Within r2SCAN+rVV10, BaFSe (space group C2/m) is found to have an rms displacement u_rms of F along [100] at T = 298 K of 0.117 angstrom, a r.m.s. amplitude of vibration of fluorine parallel to the b axis at 298 K of 0.116 angstrom and a root-mean-square displacement of fluorine along the c axis at 298 K of 0.127 angstrom.
defect chalcopyrite mercury selenogallate was studied in DFT-r2SCAN, where its NLO coefficient d_powder equals 45.3 pm/V, its maximum second-order NLO coefficient d for co-polarized fundamental and SH waves equals 61.8 pm/V and its Miller δ equals 0.157 pm/V.
Within DFT-r2SCAN, KBPO4F (space group Cc) (remark: signs depend on the cell's orientation) is found to have a piezoelectric strain tensor component d11 of 0.1 pC/N, a piezoelectric strain tensor component d12 of 0.7 pC/N, a piezoelectric strain tensor component d13 of -0.1 pC/N, a piezoelectric strain tensor component d15 of 3.8 pC/N, a piezoelectric strain tensor component d24 of 1.5 pC/N and a piezoelectric strain tensor component d26 of 3.0 pC/N.
Within r2SCAN+rVV10, AlGaMgSe3Te (space group P1) is found to have a mean vibrational wavenumber of the Mg sublattice of 238 cm⁻¹, a mean vibrational wavenumber of the Ga sublattice of 173 cm⁻¹, a mean vibrational wavenumber of the Al sublattice of 307 cm⁻¹, a mean vibrational wavenumber of the Te sublattice of 108 cm⁻¹ and a mean vibrational wavenumber of the Se sublattice of 143 cm⁻¹.
Within r2SCAN + spin-orbit coupling, conduction electrons in lithium boronitride (space group P2_1/c) is found to have a Seebeck coefficient α for a doping density of 1e+18/cm³ at 600 K of -611 μV/K, a Seebeck coefficient α for a doping density of 1e+19/cm³ at 600 K of -414 μV/K, a Seebeck coefficient α for a doping density of 1e+20/cm³ at 600 K of -224 μV/K and a Seebeck coefficient α for a doping density of 1e+21/cm³ at 600 K of -76 μV/K.
Conduction electrons in BiO3Sb (space group Pnnm) was studied in r2SCAN + spin-orbit coupling, where its largest ratio of power factor to scattering time at room temperature equals 8.8 ×10¹⁰ W/(m K² s), its largest ratio of power factor to scattering time at 600 K equals 19 ×10¹⁰ W/(m K² s) and its largest ratio of power factor to scattering time at 900 K equals 26 ×10¹⁰ W/(m K² s).
Ba2Fe2LiN3 (space group C2/c) was studied in DFT-r2SCAN, where its root-mean-square displacement of Li along one axis at 0 K equals 0.086 angstrom, its root-mean-square displacement of Ba along one axis at 0 K equals 0.038 angstrom, its root-mean-square displacement of Fe along one axis at 0 K equals 0.042 angstrom and its root-mean-square displacement of N along one axis at 0 K equals 0.062 angstrom.
Electrons in Ca4Hf4O11 (space group Pm) was studied in HSE06 + spin-orbit coupling, where its Seebeck coefficient α for a doping density of 1e+18/cm³ at room temperature equals -500 μV/K, its Seebeck coefficient α for a doping density of 1e+19/cm³ at room temperature equals -305 μV/K, its Seebeck coefficient α for a doping density of 1e+20/cm³ at room temperature equals -130 μV/K and its Seebeck coefficient α for a doping density of 1e+21/cm³ at room temperature equals -38 μV/K.
Au2Se2Sr (space group I4_1/amd) (at 300 K) was studied in r2SCAN+rVV10, where its κL along a equals 1.5 W m⁻¹ K⁻¹, its lattice thermal conductivity along the b axis equals 1.5 W m⁻¹ K⁻¹ and its lattice thermal conductivity along the c axis equals 0.39 W m⁻¹ K⁻¹.
Within r2SCAN + spin-orbit coupling, free holes in potassium hexafluorotitanate(IV) (space group P-3m1) (remark: The holes are so heavy that they may hop rather than move in bands, which the calculation assumes) is found to have a largest ratio of power factor to scattering time at room temperature of 16 ×10¹⁰ W/(m K² s), a largest ratio of power factor to scattering time at 600 K of 18 ×10¹⁰ W/(m K² s) and a largest ratio of power factor to scattering time at 900 K of 19 ×10¹⁰ W/(m K² s).
Ni(VO)2(PO4)2·4H2O (space group I4/m) was studied in r2SCAN+U, where its mean vibrational wavenumber of the Ni sublattice equals 211 cm⁻¹, its mean vibrational wavenumber of the V sublattice equals 361 cm⁻¹, its mean vibrational wavenumber of the H sublattice equals 1710 cm⁻¹, its mean vibrational wavenumber of the P sublattice equals 637 cm⁻¹ and its mean vibrational wavenumber of the O sublattice equals 482 cm⁻¹.
Within r2SCAN + spin-orbit coupling, conduction electrons in NaSn(C2O4)F·H2O (space group P-1) (remark: The electrons are so heavy that they may hop rather than move in bands, which the calculation assumes) is found to have a Seebeck coefficient α for a doping density of 1e+18/cm³ at 900 K of -775 μV/K, a Seebeck coefficient α for a doping density of 1e+19/cm³ at 900 K of -577 μV/K, a Seebeck coefficient α for a doping density of 1e+20/cm³ at 900 K of -378 μV/K and a Seebeck coefficient α for a doping density of 1e+21/cm³ at 900 K of -174 μV/K.
BiSb7Te12 (space group C2/m) was studied in r2SCAN + spin-orbit coupling (remark: The undoped crystal's own electrons and holes change the coefficient by 10 μV/K or more up to 10¹⁸ per cm³ at 300 K, up to 10¹⁹ at 600 K and up to 10²⁰ at 900 K, and the second set's often at heavier doping and lower temperature too. Those values hang on the gap, and on giving electrons and holes the same relaxation time. r2SCAN usually makes a gap too narrow. In the DFT code and without spin-orbit coupling, HSE06 gives these bands a gap of 0.48 eV), where its ni(300 K) equals 6.4e+17 cm^-3, its ni(600 K) equals 8.9e+18 cm^-3 and its ni(900 K) equals 3.1e+19 cm^-3.
Conduction electrons in inverse perovskite OSnSr3 was studied in HSE06 + spin-orbit coupling, where its maximum PF/τ at room temperature with a Seebeck coefficient of at least 100 μV/K in magnitude equals 2.9 ×10¹⁰ W/(m K² s) and its maximum PF/τ at 600 K with a Seebeck coefficient of at least 100 μV/K in magnitude equals 9.6 ×10¹⁰ W/(m K² s).
CdMgSe2 (space group P-4m2) was studied in r2SCAN+rVV10, where its F_vib including zero-point energy at 50 K equals 28 meV per atom, its F_vib including zero-point energy at 100 K equals 23 meV per atom, its F_vib including zero-point energy at 200 K equals 0.0 meV per atom, its F_vib including zero-point energy at 298 K equals -34 meV per atom, its F_vib including zero-point energy at 600 K equals -181 meV per atom and its F_vib including zero-point energy at 1000 K equals -435 meV per atom.
Within DFT-r2SCAN, magnesium metagermanate ilmenite is found to have a heat capacity per unit mass at constant volume and 298 K of 0.603 kJ/(kg K).
YScS3 (space group Pnma) was studied in DFT-r2SCAN, where its Frohlich constant for electrons equals 1.84, its polaron binding energy E_pol (electron) equals 79 meV, its electron polaron effective mass equals 1.8 m_e, its Fröhlich α (holes) equals 1.36, its polaron binding energy for holes equals 58 meV and its h⁺ polaron eff. mass equals 0.79 m_e.
Within r2SCAN+U, BiCa2CrO6 (space group Cmc2_1) is found to have a formation energy of -2.44 eV/atom.
Within DFT-r2SCAN, MgTiIrAl (space group F-43m) (at 300 K) is found to have a median mean free path of heat-carrying phonons of 40 nm, a median group velocity of heat-carrying phonons of 2.9 km s⁻¹ and a thermal-conductivity-weighted median phonon lifetime of 15 ps.
Electrons in Ba2SmNbO6 (space group Fm-3m) was studied in r2SCAN + spin-orbit coupling, where its largest ratio of power factor to scattering time at room temperature equals 37 ×10¹⁰ W/(m K² s), its largest ratio of power factor to scattering time at 600 K equals 72 ×10¹⁰ W/(m K² s) and its largest ratio of power factor to scattering time at 900 K equals 100 ×10¹⁰ W/(m K² s).
Within HSE06 + spin-orbit coupling, conduction electrons in Hg3MgSe4 (space group P-43m) is found to have a largest ratio of power factor to scattering time at room temperature of 0.99 ×10¹⁰ W/(m K² s), a largest ratio of power factor to scattering time at 600 K of 2.8 ×10¹⁰ W/(m K² s) and a largest ratio of power factor to scattering time at 900 K of 5.1 ×10¹⁰ W/(m K² s).
Within DFT-HSE06, GeNb(PO4)3 (space group R3c) is found to have a high-frequency dielectric constant of 2.95, an optical index n of 1.72, a birefringence of 0.034, an optical reflectivity at photon energies below Eg of 0.070 and an electronic contribution to the polarizability of 21.2 Å³ per formula unit.
stannite CZSiS was studied in DFT-r2SCAN, where its upper limit of the phonon spectrum equals 530 cm⁻¹, its highest long-wavelength LO phonon frequency ωLO equals 528 cm⁻¹, its ⟨ωph⟩ equals 239 cm⁻¹, its Debye temperature θD from the average phonon frequency equals 458 K, its maximum phonon gap width Δω_max equals 93 cm⁻¹ and its vibrational energy at 0 K equals 44.4 meV per atom.
Within r2SCAN + spin-orbit coupling, orthorhombic dicalcium stannide (remark: The undoped crystal's own electrons and holes change the coefficient by 10 μV/K or more up to 10¹⁹ per cm³ at 600 K and up to 10²⁰ at 900 K, and the second set's often at heavier doping and lower temperature too. Those values, of which some even have their sign reversed, hang on the gap, and on giving electrons and holes the same relaxation time. r2SCAN usually makes a gap too narrow. HSE06 gives these bands a gap of 0.37 eV) is found to have an undoped conductivity σ along lattice vector c divided by scattering time τ at room temperature of 0.0022 ×10¹⁸ per Ω m s, an undoped conductivity σ along lattice vector c divided by scattering time τ at 600 K of 0.16 ×10¹⁸ per Ω m s and an undoped conductivity σ along lattice vector c divided by scattering time τ at 900 K of 0.84 ×10¹⁸ per Ω m s.
Within DFT-r2SCAN, spinel Cu2GeO4 (at 300 K) is found to have a phonon thermal conductivity of 20 W m⁻¹ K⁻¹, an isotope-pure lattice thermal conductivity (LTC) of 20 W m⁻¹ K⁻¹, a polycrystalline lattice thermal conductivity (100 nm grain size) of 11 W m⁻¹ K⁻¹, a phononic thermal diffusivity of 6.9 mm²/s, an isochoric heat capacity per unit volume of 2.90 MJ/(m³ K) and a heat-capacity-weighted relative anharmonic linewidth (% of phonon frequency) of 1.0.
SnO(SO4) (space group C2/c) was studied in DFT-r2SCAN, where its mean vibrational wavenumber of the Sn sublattice equals 196 cm⁻¹, its mean vibrational wavenumber of the S sublattice equals 693 cm⁻¹ and its mean vibrational wavenumber of the O sublattice equals 506 cm⁻¹.
Al3AsTe3 (space group Cm) was studied in r2SCAN+rVV10 and r2SCAN, where its elastic constant C44 equals 30.8 GPa, its elastic constant C55 equals 26.3 GPa, its elastic constant C66 equals 17.4 GPa, its elastic constant C15 equals -2.0 GPa, its elastic constant C25 equals 5.7 GPa and its elastic constant C35 equals -10.7 GPa.
CrVS3 (space group P21/m) was studied in DFT-r2SCAN, where its average self-force constant of Cr equals 183 N/m, its average self-force constant of V equals 172 N/m and its average self-force constant of S equals 149 N/m.
Electrons in Zn2Mo3O8 (space group P63mc) was studied in r2SCAN+U + spin-orbit coupling (remark: The electrons are so heavy that they may hop rather than move in bands, which the calculation assumes), where its largest ratio of power factor to scattering time at room temperature equals 14 ×10¹⁰ W/(m K² s), its largest ratio of power factor to scattering time at 600 K equals 11 ×10¹⁰ W/(m K² s) and its largest ratio of power factor to scattering time at 900 K equals 9.9 ×10¹⁰ W/(m K² s).
PtSe (space group P4_2/m) was studied in DFT-r2SCAN, where its average energy of the polar longitudinal-optic modes equals 15 meV.
fluorite-type AuGa2 was studied in DFT-r2SCAN, where its root-mean-square displacement of Au along one axis at 298 K equals 0.119 angstrom and its root-mean-square displacement of Ga along one axis at 298 K equals 0.119 angstrom.
Within DFT-r2SCAN, cubic hafnium tungstate is found to have a high-frequency dielectric constant of 3.31, an ionic contribution to the dielectric constant of 7.01, an optical index n of 1.82, a birefringence of 0.000, an optical reflectivity at photon energies below Eg of 0.084 and an electronic contribution to the polarizability of 20.0 Å³ per formula unit.